First-principles data

charge-compensated Ga-doped tetragonal Hf₀.₇₅Zr₀.₂₅O₂ (P42/nmc) with Ga on 12.5% of cation sites and vacancies on 3.12% of O sites, stress-free, one quasi-random Hf21Zr7Ga4O62 cell by DFT-r2SCAN (remark: the same calculation in r2SCAN+rVV10 missed its lab check; the tetragonal cell is distorted, and is tetragonal only on average) => energy relative to the polar orthorhombic Pca2_1 phase -27.4 meV per formula unit